{"compound": "hexagonal boron nitride", "system": "beryllium-vacancy pair (BeB–VN), at the measured lattice, charge +1, spin 1/2, about Cs symmetry, nucleus: Be with 3 N at 1.56 to 1.92 Å, part of the defect, 3.0 Å from the atom with the most spin", "method": "DD-PBE0 on HSE06 geometries", "remark": "this charge is never the stable one; the sign means little, as η is near 1", "⁹Be quadrupole coupling constant [MHz]": -2.31}